According to ωB97M-V//ωB97X-D3(BJ), gaseous NbCl4 has a ground-state spin multiplicity of 2.

According to ωB97M-V//ωB97X-D3(BJ), gaseous PdOCl (name: chlorooxopalladium) has a ground-state spin multiplicity of 4.

At the ωB97M-V//ωB97X-D3(BJ) level, gaseous RuCl(CO)⁻ (anion of: carbonylchlororuthenium) shows a ground-state spin multiplicity of 3.

At the ωB97M-V//PBE0-D3(BJ) level, gaseous [Mo(OMe)5]2 (remark: spin-contaminated; a ground state's spin is unsure) shows a ground-state spin multiplicity of 1.

According to ωB97M-V//ωB97X-D3(BJ), gaseous Mo(allyl)⁺ (cation of: (allyl)molybdenum) has a ground-state spin multiplicity of 5.

According to ωB97M-V//ωB97X-D3(BJ), gaseous TiF(NH3)⁺ (cation of: amminefluorotitanium) has a ground-state spin multiplicity of 3.

At the ωB97M-V//ωB97X-D3(BJ) level, gaseous Al(NEtMe)2⁻ (anion of: bis(ethylmethylamido)aluminium) shows a ground-state spin multiplicity of 1.

At the ωB97M-V//ωB97X-D3(BJ) level, gaseous CoI(CO)2 shows a ground-state spin multiplicity of 3.